Simulation summary

formula & space group & functional & energy of formation [eV per atom] \\
\hline
Zn$_{2}$PBr & I$\bar{4}$2d & r2SCAN & -0.6 \\
Ti$_{3}$Cu$_{2}$Zn & P4/mmm & PBEsol & -0.1 \\
PdNi & Pm$\bar{3}$m & HSE06 & -0.1 \\
Au$_{2}$HgSiSSe$_{3}$ & Cm & r2SCAN & -0.2 \\